At the detailed balance with unit sticking on r²SCAN+rVV10//rev-vdW-DF2 level, SiCl2I2 adsorbed on Si-terminated tetragonal MoSi2(112) (remark: the same calculation in rev-vdW-DF2 missed its lab check on binding energies; an adsorbate has partly split) shows a log10 k_des(200 °C) in s⁻¹ of 8.9, a log10 k_des(300 °C) in s⁻¹ of 10.1 and a log10 k_des(400 °C) in s⁻¹ of 10.9.

At the detailed balance with unit sticking on r²SCAN+rVV10//rev-vdW-DF2 level, Al(N(CH3)2)2(acac)(ads) on IrAl(110) (Al/Ir termination) (acac: acetylacetonate) (remark: the same calculation in rev-vdW-DF2 missed its lab check on binding energies) shows a log10 k_des(200 °C) in s⁻¹ of -9.7, a log10 k_des(300 °C) in s⁻¹ of -4.0 and a log10 k_des(400 °C) in s⁻¹ of 0.0.

According to detailed balance with unit sticking on rev-vdW-DF2, SiH2Cl2 on Cu(111) (remark: this method missed its lab check on binding energies) has a log10 k_des(200 °C) in s⁻¹ of 11.7, a log10 k_des(300 °C) in s⁻¹ of 12.5 and a log10 k_des(400 °C) in s⁻¹ of 13.0.

According to detailed balance with unit sticking on optB88-vdW//rev-vdW-DF2, Cl_ad on the Si-terminated (112) facet of tetragonal WSi2 (remark: the same calculation in rev-vdW-DF2 missed its lab check on binding energies) has a log10 k_des(200 °C) in s⁻¹ of -25.9, a log10 k_des(300 °C) in s⁻¹ of -18.9 and a log10 k_des(400 °C) in s⁻¹ of -14.0.

At the detailed balance with unit sticking on optB88-vdW//rev-vdW-DF2 level, AlH2(Me-amd) adsorbed on the Al/Co-terminated (110) surface of CoAl (Me-amd: N,N'-dimethylacetamidinate) (remark: the same calculation in rev-vdW-DF2 missed its lab check on binding energies) shows a log10 k_des(200 °C) in s⁻¹ of -19.8, a log10 k_des(300 °C) in s⁻¹ of -13.4 and a log10 k_des(400 °C) in s⁻¹ of -8.8.

According to detailed balance with unit sticking on rev-vdW-DF2, H2* on Si-terminated Mo3Si(110) (remark: this method missed its lab check on binding energies) has a log10 k_des(200 °C) in s⁻¹ of 11.6, a log10 k_des(300 °C) in s⁻¹ of 12.2 and a log10 k_des(400 °C) in s⁻¹ of 12.5.

At the detailed balance with unit sticking on optB88-vdW//rev-vdW-DF2 level, CH3NH2* on Si-terminated NbSi2(10-12) (remark: the same calculation in rev-vdW-DF2 missed its lab check on binding energies; the surface itself rearranges) shows a log10 k_des(200 °C) in s⁻¹ of 6.5, a log10 k_des(300 °C) in s⁻¹ of 8.3 and a log10 k_des(400 °C) in s⁻¹ of 9.5.

At the detailed balance with unit sticking on rev-vdW-DF2 level, Ti(N(CH3)2)4 adsorbed on Al-terminated γ-TiAl(110) (remark: this method missed its lab check on binding energies) shows a log10 k_des(200 °C) in s⁻¹ of 6.8, a log10 k_des(300 °C) in s⁻¹ of 9.5 and a log10 k_des(400 °C) in s⁻¹ of 11.3.

At the detailed balance with unit sticking on rev-vdW-DF2 level, single-atom Br adsorbate on the W(110) facet (remark: this method missed its lab check on binding energies) shows a log10 k_des(200 °C) in s⁻¹ of -26.8, a log10 k_des(300 °C) in s⁻¹ of -19.7 and a log10 k_des(400 °C) in s⁻¹ of -14.6.

At the detailed balance with unit sticking on rev-vdW-DF2 level, Al(CH3CH(CH2)CH3)2Cp adsorbed on Al-terminated Al3Ta(110) (remark: this method missed its lab check on binding energies; some starts fell apart, so it may be short-lived) shows a log10 k_des(200 °C) in s⁻¹ of 8.4, a log10 k_des(300 °C) in s⁻¹ of 10.3 and a log10 k_des(400 °C) in s⁻¹ of 11.6.

At the detailed balance with unit sticking on rev-vdW-DF2 level, Al(C2H5)2Cp adsorbed on Al-terminated RuAl(100) (remark: this method missed its lab check on binding energies) shows a log10 k_des(200 °C) in s⁻¹ of 0.5, a log10 k_des(300 °C) in s⁻¹ of 3.9 and a log10 k_des(400 °C) in s⁻¹ of 6.3.

According to detailed balance with unit sticking on rev-vdW-DF2, BH2F on Mo(321) (remark: this method missed its lab check on binding energies) has a log10 k_des(200 °C) in s⁻¹ of -4.3, a log10 k_des(300 °C) in s⁻¹ of -0.7 and a log10 k_des(400 °C) in s⁻¹ of 1.8.

At the detailed balance with unit sticking on rev-vdW-DF2 level, AlCpCl2 adsorbed on Al-terminated Al3Ti(110) (remark: this method missed its lab check on binding energies) shows a log10 k_des(200 °C) in s⁻¹ of -5.0, a log10 k_des(300 °C) in s⁻¹ of -1.1 and a log10 k_des(400 °C) in s⁻¹ of 1.6.

According to detailed balance with unit sticking on rev-vdW-DF2, SiCl2I2 adsorbed on the Si-terminated C54 TiSi2(111) surface (remark: this method missed its lab check on binding energies) has a log10 k_des(200 °C) in s⁻¹ of 11.3, a log10 k_des(300 °C) in s⁻¹ of 12.3 and a log10 k_des(400 °C) in s⁻¹ of 12.9.

According to detailed balance with unit sticking on optB88-vdW//rev-vdW-DF2, POF3 on Ru(0001) (remark: the same calculation in rev-vdW-DF2 missed its lab check on binding energies; some starts fell apart, so it may be short-lived) has a log10 k_des(200 °C) in s⁻¹ of 6.6, a log10 k_des(300 °C) in s⁻¹ of 8.3 and a log10 k_des(400 °C) in s⁻¹ of 9.4.

According to detailed balance with unit sticking on optB88-vdW//rev-vdW-DF2, CH3NC(CH3)NCH2 on Al/Sc-terminated Al3Sc(111) (remark: the same calculation in rev-vdW-DF2 missed its lab check on binding energies) has a log10 k_des(200 °C) in s⁻¹ of -13.8, a log10 k_des(300 °C) in s⁻¹ of -8.1 and a log10 k_des(400 °C) in s⁻¹ of -4.2.

According to detailed balance with unit sticking on r²SCAN+rVV10//rev-vdW-DF2, HCN on the Sc/Si-terminated ScSi(010) surface (c < a < b setting) (remark: the same calculation in rev-vdW-DF2 missed its lab check on binding energies) has a log10 k_des(200 °C) in s⁻¹ of -3.3, a log10 k_des(300 °C) in s⁻¹ of 0.1 and a log10 k_des(400 °C) in s⁻¹ of 2.5.

At the detailed balance with unit sticking on optB88-vdW//rev-vdW-DF2 level, PF3 on Ir(111) (remark: the same calculation in rev-vdW-DF2 missed its lab check on binding energies) shows a log10 k_des(200 °C) in s⁻¹ of -3.0, a log10 k_des(300 °C) in s⁻¹ of 0.4 and a log10 k_des(400 °C) in s⁻¹ of 2.8.

At the detailed balance with unit sticking on rev-vdW-DF2 level, the CH(SiH3)CHCHCHCH ring adsorbed on Ni/Si-terminated NiSi(111) (remark: this method missed its lab check on binding energies) shows a log10 k_des(200 °C) in s⁻¹ of 0.4, a log10 k_des(300 °C) in s⁻¹ of 3.7 and a log10 k_des(400 °C) in s⁻¹ of 6.0.

At the detailed balance with unit sticking on rev-vdW-DF2 level, SiO on Rh(111) (remark: this method missed its lab check on binding energies) shows a log10 k_des(200 °C) in s⁻¹ of -14.2, a log10 k_des(300 °C) in s⁻¹ of -9.0 and a log10 k_des(400 °C) in s⁻¹ of -5.4.

According to detailed balance with unit sticking on RPBE//rev-vdW-DF2, CH2CCH2 on Co(0001) (remark: the same calculation in rev-vdW-DF2 missed its lab check on binding energies; the program warned about an electronic state) has a log10 k_des(200 °C) in s⁻¹ of 10.8, a log10 k_des(300 °C) in s⁻¹ of 11.9 and a log10 k_des(400 °C) in s⁻¹ of 12.6.

According to detailed balance with unit sticking on r²SCAN+rVV10//rev-vdW-DF2, CH3NH2 adsorbed on Al/Ni-terminated NiAl(110) (remark: the same calculation in rev-vdW-DF2 missed its lab check on binding energies) has a log10 k_des(200 °C) in s⁻¹ of 4.8, a log10 k_des(300 °C) in s⁻¹ of 6.8 and a log10 k_des(400 °C) in s⁻¹ of 8.1.

At the detailed balance with unit sticking on r²SCAN+rVV10//rev-vdW-DF2 level, SiH4 adsorbed on Si/Ti-terminated Ti5Si3(0001) (remark: the same calculation in rev-vdW-DF2 missed its lab check on binding energies; run without spin, with rev-vdW-DF2's change with spin added; the program warned about an electronic state) shows a log10 k_des(200 °C) in s⁻¹ of -10.7, a log10 k_des(300 °C) in s⁻¹ of -6.0 and a log10 k_des(400 °C) in s⁻¹ of -2.7.

At the detailed balance with unit sticking on optB88-vdW//rev-vdW-DF2 level, SiH3CH3 on Co/Si-terminated CoSi(100) (remark: the same calculation in rev-vdW-DF2 missed its lab check on binding energies) shows a log10 k_des(200 °C) in s⁻¹ of 5.0, a log10 k_des(300 °C) in s⁻¹ of 7.0 and a log10 k_des(400 °C) in s⁻¹ of 8.3.

At the detailed balance with unit sticking on optB88-vdW//rev-vdW-DF2 level, SiH3Cl adsorbed on Si-terminated HfSi(210) (axes b < c < a) (remark: the same calculation in rev-vdW-DF2 missed its lab check on binding energies) shows a log10 k_des(200 °C) in s⁻¹ of 1.4, a log10 k_des(300 °C) in s⁻¹ of 4.1 and a log10 k_des(400 °C) in s⁻¹ of 5.9.

According to detailed balance with unit sticking on optB88-vdW//rev-vdW-DF2, SiF3I on CsCl-type RuSi(110) terminated by both Ru and Si (remark: the same calculation in rev-vdW-DF2 missed its lab check on binding energies) has a log10 k_des(200 °C) in s⁻¹ of 10.8, a log10 k_des(300 °C) in s⁻¹ of 11.7 and a log10 k_des(400 °C) in s⁻¹ of 12.2.